Si-O• near SiO₂/Si(111) (model 2) (a-SiO₂ side of interface 2, d = 0.7 Å) was studied in HSE06 (remark: one site in one model), where its total spin magnetisation in charge state -1 equals 0.00 μB, its minimum bond length at the O atom (O–Si bond), charge state -1 equals 1.549 angstrom and its intrinsic atomic orbital (IAO) partial charge of O in charge state -1 equals -0.96 e.

interstitial H near the interface of amorphous SiO2 on amorphous InGaZnO4 (5.7 Å into the amorphous SiO2 from interface 1, bonded to 1 O at charge +1, bonded to 1 Si at charge -1) was studied in HSE06 (remark: one site in one model), where its total spin magnetisation in charge state 0 equals 1 μB, its intrinsic atomic orbital (IAO) partial charge of H in charge state 0 equals 0.01 e and its largest atomic Hirshfeld spin population, on H, charge state 0 equals 0.88 μB.